First-principles data

formula	symmetry	case	method	remark	result
α-GeTe	-	titanium interstitial	r2SCAN+rVV10	-	net atomic charge of Ti from Bader analysis, defect charge state +4 1.44 e; net atomic charge of Ti from Bader analysis, defect charge state +3 1.38 e
clean anatase TiO2(101)	-	top Ti atom (originally bonded to 5 O) carrying 2 Me2amd (the surface has 2 H on its O atoms; Me2amd = N,N'-dimethylacetamidinate), 1.55 nm² supercell	r2SCAN+rVV10	a state may be metastable	QTAIM charge of the Ti atom 2.23 e; Σq_Bader over the ligands -0.87 e; outward shift of the Ti atom 1.61 Å; length of the shortest bond between Ti and a surface atom 1.87 Å; Nb(Ti–surface), remaining 3
ZnTe	F-43m	Ti on Zn's site	r2SCAN+rVV10	-	net atomic charge of Ti from Bader analysis, defect charge state +2 1.53 e; net atomic charge of Ti from Bader analysis, defect charge state +1 1.44 e; net atomic charge of Ti from Bader analysis, defect charge state 0 1.24 e; net atomic charge of Ti from Bader analysis, defect charge state -1 1.04 e
orthorhombic ordered Hf0.5Zr0.5O2	Cmmm, no. 65	titanium substituting for hafnium	r2SCAN	-	net atomic charge of Ti from Bader analysis, defect charge state 0 2.40 e; net atomic charge of Ti from Bader analysis, defect charge state -1 2.07 e; net atomic charge of Ti from Bader analysis, defect charge state -2 1.77 e
tetragonal SnO	-	titanium interstitial	r2SCAN+rVV10	-	net atomic charge of Ti from Bader analysis, defect charge state +2 1.94 e; net atomic charge of Ti from Bader analysis, defect charge state +1 1.89 e
tellurantimony (Sb2Te3)	-	titanium substituting for antimony	r2SCAN+rVV10	-	net atomic charge of Ti from Bader analysis, defect charge state +1 1.51 e; net atomic charge of Ti from Bader analysis, defect charge state 0 1.41 e
bixbyite In2O3	Ia-3	interstitial Ti	r2SCAN	-	net atomic charge of Ti from Bader analysis, defect charge state +4 2.23 e
alpha-Ga2O3	R-3c, no. 167	titanium interstitial	r2SCAN	the guest may have taken a host atom's site	net atomic charge of Ti from Bader analysis, defect charge state +4 2.36 e
rock-salt MgO	-	titanium interstitial	r2SCAN	-	net atomic charge of Ti from Bader analysis, defect charge state +3 1.86 e; net atomic charge of Ti from Bader analysis, defect charge state +2 1.24 e; net atomic charge of Ti from Bader analysis, defect charge state +1 0.77 e; net atomic charge of Ti from Bader analysis, defect charge state 0 0.37 e
α-Ge	-	titanium interstitial	r2SCAN	-	net atomic charge of Ti from Bader analysis, defect charge state +2 1.22 e; net atomic charge of Ti from Bader analysis, defect charge state +1 1.10 e
yttrium aluminum garnet (Y3Al5O12)	-	titanium substituting for yttrium	r2SCAN	-	net atomic charge of Ti from Bader analysis, defect charge state +1 2.35 e; net atomic charge of Ti from Bader analysis, defect charge state 0 2.04 e; net atomic charge of Ti from Bader analysis, defect charge state -1 1.60 e
rhombohedral LiNbO3	R3c, no. 161	titanium interstitial	r2SCAN	this charge state isn't settled	net atomic charge of Ti from Bader analysis, defect charge state +2 1.98 e